Simulation summary

KInTe2 in I4/mcm; DFT (PBE); calculated least direct gap 1.18 eV